Calculated properties

PBE0-D3(BJ)//ωB97X-D3(BJ) predicts that the gas-phase dissociative ionization e⁻ + CF3CH=CF2 → CF2=CH⁺ + CF3 + 2 e⁻ (parent molecule: 1,1,3,3,3-pentafluoropropene) (remark: a ground state's spin is unsure) has a thermochemical threshold energy at 0 K of 14.71 eV.
B2GP-PLYP-D3(BJ)//ωB97X-D3(BJ) gives the process CHF2CF2CH2F(g) + e⁻ → CHF2CF2CH2⁺(g, rearranged) + F(g) + 2e⁻ (parent molecule: 1,1,2,2,3-pentafluoropropane) (remark: this method's mean absolute error is over its lab check's limit) a thermochemical threshold energy at 0 K of 12.53 eV.
r²SCAN-D4//ωB97X-D3(BJ) predicts that the loss of Br⁻ from SiClBrI2 on gas-phase electron attachment to leave neutral SiClI2 (remark: not checked against measurements) has a thermochemical threshold energy at 0 K of 0.24 eV.
B2GP-PLYP-D3(BJ)//ωB97X-D3(BJ) gives gas-phase negative ion formation via e⁻ + SrCl2 → SrCl⁻ + Cl (remark: not checked against measurements) a thermochemical threshold energy at 0 K of 3.66 eV.
CCSD(T)//ωB97X-D3(BJ) predicts that the gas-phase dissociative ionization e⁻ + SnH3(tBu) → SnH2(tBu) + H⁺ + 2 e⁻ (remark: not checked against measurements) has a thermochemical threshold energy at 0 K of 16.81 eV.
r²SCAN-D4//ωB97X-D3(BJ) gives the gas-phase dissociative electron attachment e⁻ + SiHBrI → SiBrI⁻ + H (remark: not checked against measurements) a thermochemical threshold energy at 0 K of 0.49 eV.
r²SCAN-D4//ωB97X-D3(BJ) predicts that neutral loss of CO on electron ionization of gaseous Fe(CO)(NO)2 (products: Fe(NO)2⁺ + CO + 2 e⁻) (remark: not checked against measurements) has a thermochemical threshold energy at 0 K of 9.23 eV.
r²SCAN-D4//ωB97X-D3(BJ) predicts that the loss of O⁻ from NbOBr2 on gas-phase electron attachment to leave neutral NbBr2 (remark: not checked against measurements) has a thermochemical threshold energy at 0 K of 5.98 eV.
CCSD(T)//ωB97X-D3(BJ) predicts that the loss of I⁻ from GaFI2 on gas-phase electron attachment to leave neutral GaFI (remark: not checked against measurements) has a thermochemical threshold energy at 0 K of -0.10 eV.
ωB97M-V//ωB97X-D3(BJ) predicts that the gas-phase ion-pair formation e⁻ + GaH3(OMe2) → GaH3⁻ + Me2O⁺ + e⁻ (remark: not checked against measurements) has a thermochemical threshold energy at 0 K of 10.12 eV.
r²SCAN-D4//ωB97X-D3(BJ) gives the gas-phase dissociative electron attachment e⁻ + AlBr3(SMe2) → AlBr3⁻ + Me2S (remark: not checked against measurements) a thermochemical threshold energy at 0 K of -0.38 eV.
CCSD(T)//ωB97X-D3(BJ) predicts that the gas-phase dissociative ionization e⁻ + BH2Ph → BH2 + Ph⁺ + 2 e⁻ (remark: not checked against measurements) has a thermochemical threshold energy at 0 K of 13.37 eV.
ωB97M-V//ωB97X-D3(BJ) predicts that the gas-phase ion-pair formation e⁻ + Al(SiMe3)Cl2 → AlCl2⁻ + SiMe3⁺ + e⁻ (remark: not checked against measurements) has a thermochemical threshold energy at 0 K of 6.80 eV.
ωB97M-V//ωB97X-D3(BJ) gives neutral loss of NH3 on electron ionization of gaseous HfCl3(NH3) (products: HfCl3⁺ + NH3 + 2 e⁻) (remark: not checked against measurements) a thermochemical threshold energy at 0 K of 8.80 eV.
B2GP-PLYP-D3(BJ)//ωB97X-D3(BJ) gives the gas-phase ion-pair formation e⁻ + MeCN → CMe⁻ + N⁺ + e⁻ (parent molecule: acetonitrile) (remark: not checked against measurements) a thermochemical threshold energy at 0 K of 23.26 eV.
r²SCAN-D4//ωB97X-D3(BJ) gives the gas-phase dissociative ionization e⁻ + TaCl3(NEtMe) → TaCl3 + NEtMe⁺ (rearranged) + 2 e⁻ (remark: not checked against measurements; a ground state's spin is unsure) a thermochemical threshold energy at 0 K of 9.07 eV.
CCSD(T)//ωB97X-D3(BJ) gives gas-phase negative ion formation via e⁻ + C3H6 → CH3CCH2⁻ + H (parent molecule: propene) (remark: not checked against measurements) a thermochemical threshold energy at 0 K of 3.91 eV.
PBE0-D3(BJ)//ωB97X-D3(BJ) gives neutral loss of CO on electron ionization of gaseous Ru(CO)4(PH3) (products: Ru(CO)3(PH3)⁺ + CO + 2 e⁻) (remark: not checked against measurements) a thermochemical threshold energy at 0 K of 8.40 eV.
PBE0-D3(BJ)//ωB97X-D3(BJ) predicts that the gas-phase dissociative electron attachment e⁻ + Ge(CH2tBu)Cl3 → GeCl3 + CH2tBu⁻ (remark: not checked against measurements) has a thermochemical threshold energy at 0 K of 3.20 eV.
r²SCAN-D4//ωB97X-D3(BJ) gives the gas-phase dissociative electron attachment e⁻ + SnH3(OiPr) → SnH3⁻ + OiPr (remark: not checked against measurements) a thermochemical threshold energy at 0 K of 1.26 eV.
ωB97M-V//ωB97X-D3(BJ) predicts that the dipolar dissociation (DD) channel e⁻ + ZrCl4(CO) → Cl⁻ + [ZrCl3(CO)]⁺ + e⁻ (gas phase) (remark: not checked against measurements) has a thermochemical threshold energy at 0 K of 8.18 eV.
r²SCAN-D4//ωB97X-D3(BJ) gives the gas-phase dissociative ionization e⁻ + CoF(CO) → Co(CO)⁺ + F + 2 e⁻ (remark: not checked against measurements) a thermochemical threshold energy at 0 K of 12.85 eV.
B2GP-PLYP-D3(BJ)//ωB97X-D3(BJ) predicts that the gas-phase ion-pair formation e⁻ + Cu(OMe)2 → Cu(OMe)⁻ + OCH3⁺ (rearranged) + e⁻ (remark: not checked against measurements; the double hybrid and the other functionals disagree) has a thermochemical threshold energy at 0 K of 7.98 eV.
B2GP-PLYP-D3(BJ)//ωB97X-D3(BJ) predicts that the dipolar dissociation (DD) channel e⁻ + SiCl3Br → Cl⁻ + [SiCl2Br]⁺ + e⁻ (gas phase) (remark: not checked against measurements) has a thermochemical threshold energy at 0 K of 8.76 eV.
B2GP-PLYP-D3(BJ)//ωB97X-D3(BJ) predicts that the gas-phase dissociative ionization e⁻ + SiHMe2 → SiHMe + CH3⁺ + 2 e⁻ (remark: not checked against measurements) has a thermochemical threshold energy at 0 K of 12.52 eV.
B2GP-PLYP-D3(BJ)//ωB97X-D3(BJ) predicts that the gas-phase ion-pair formation e⁻ + Ga(CH2tBu)Cl2 → GaCl2⁻ + CH2tBu⁺ (rearranged) + e⁻ (remark: not checked against measurements) has a thermochemical threshold energy at 0 K of 6.59 eV.
r²SCAN-D4//ωB97X-D3(BJ) gives the gas-phase dissociative electron attachment e⁻ + IrCp(C2Me2)(CO) → Ir(C2Me2)(CO)⁻ + Cp (C2Me2: 2-butyne) (remark: not checked against measurements) a thermochemical threshold energy at 0 K of 1.88 eV.
ωB97M-V//ωB97X-D3(BJ) gives the gas-phase dissociative electron attachment e⁻ + TiCp2Me2 → TiCp2Me + CH3⁻ (remark: not checked against measurements) a thermochemical threshold energy at 0 K of 1.59 eV.
B2GP-PLYP-D3(BJ)//ωB97X-D3(BJ) gives the gas-phase dissociative ionization e⁻ + CH2=C=O → CHCO + H⁺ + 2 e⁻ (parent molecule: ketene) (remark: this method's mean absolute error is over its lab check's limit) a thermochemical threshold energy at 0 K of 18.02 eV.
PBE0-D3(BJ)//ωB97X-D3(BJ) predicts that the gas-phase dissociative electron attachment e⁻ + RhCp(CO)(SMe2) → RhCp(CO)⁻ + Me2S (remark: not checked against measurements) has a thermochemical threshold energy at 0 K of 0.30 eV.
B2GP-PLYP-D3(BJ)//ωB97X-D3(BJ) predicts that the gas-phase dissociative ionization e⁻ + RhCl2(OH) → RhCl(OH) + Cl⁺ + 2 e⁻ (remark: not checked against measurements; a ground state's spin is unsure) has a thermochemical threshold energy at 0 K of 15.33 eV.
r²SCAN-D4//ωB97X-D3(BJ) gives the loss of H⁻ from Ir(O)H2 on gas-phase electron attachment to leave neutral Ir(O)H (remark: not checked against measurements) a thermochemical threshold energy at 0 K of 2.25 eV.